Computed values

Compound, Space group, Case, Functional, Remark, Result
Sc₄CoAl₃, No. 123, -, vdW-DF2, -, density of states within about 0.4 eV of the Fermi energy 0.512 states/eV per atom; spin polarization around the Fermi energy 9.53 %; maximum spin magnetic moment on a single atom 0.925 Bohr magnetons
NiSi, Pmmn, "C substituting for Si, 1 in 16", hybrid DFT (HSE06), -, density of states within about 0.4 eV of the Fermi energy 0.205 states/eV per atom
Sn₂Si₅C, No. 6, "neutral V_C defect, 32-atom supercell", MVS, -, density of states within about 0.4 eV of the Fermi energy 0.166 states/eV per atom
Co₂₁Ga₂B₆, No. 225, "Ni_Co defect (next to 2 B), sublattice concentration 1/21", HISS, "doubtful: the cells may be in different spin or electronic states, so their differences needn't come from the stated change", density of states within about 0.4 eV of the Fermi energy 0.166 states/eV per atom; spin polarization around the Fermi energy -4.74 %; total magnetization of the cell 34.89 Bohr magnetons; maximum spin magnetic moment on a single atom 2.097 Bohr magnetons
LaCuO₃, No. 167, "Re_Cu defect, sublattice concentration 1/8", hybrid DFT (HSE06), "doubtful: a missing or small moment may come from starting with too little spin, or none", density of states within about 0.4 eV of the Fermi energy 0.120 states/eV per atom
Ru₅Pt₇, No. 8, "neutral Cᵢ defect, 36-atom supercell", HISS, -, density of states within about 0.4 eV of the Fermi energy 0.644 states/eV per atom
Nb₂Pd, No. 129, -, MGGAC, -, density of states within about 0.4 eV of the Fermi energy 0.797 states/eV per atom
Ti₂AlN, No. 160, "Nb_Ti defect (site 2 of 2), sublattice concentration 1/14", hybrid DFT (HSE06), -, density of states within about 0.4 eV of the Fermi energy 0.315 states/eV per atom
Hf₄Zr₂TiN₇, No. 160, "C_N defect (site 4 of 7), 4.76% C substitution", DFT (PBEsol), -, density of states within about 0.4 eV of the Fermi energy 0.312 states/eV per atom
NiAl₆, No. 2, -, BLYP, -, density of states within about 0.4 eV of the Fermi energy 0.372 states/eV per atom
Ir₂Co₃Rh, No. 25, -, DFT (PBEsol), -, density of states within about 0.4 eV of the Fermi energy 1.370 states/eV per atom; spin polarization around the Fermi energy -12.65 %; maximum spin magnetic moment on a single atom 1.575 Bohr magnetons
Pa₃P₄, No. 220, "neutral Hᵢ defect, 28-atom supercell", revTPSS, -, density of states within about 0.4 eV of the Fermi energy 1.217 states/eV per atom
CeNiGa6, P4/mmm, -, DFT (PBEsol), -, density of states within about 0.4 eV of the Fermi energy 1.419 states/eV per atom
MgRh₆Si₄, No. 187, "neutral V_Rh defect (4-fold site), 33-atom supercell", r2SCAN+D3(BJ), -, density of states within about 0.4 eV of the Fermi energy 0.332 states/eV per atom
ZrMo₂VS₈, No. 25, -, MS-B86bl, -, density of states within about 0.4 eV of the Fermi energy 0.498 states/eV per atom
C40 tantalum digermanide, -, "Ni_Ge defect (site 2 of 2), 16.7% Ni substitution", r2SCAN+SOC, -, density of states within about 0.4 eV of the Fermi energy 0.556 states/eV per atom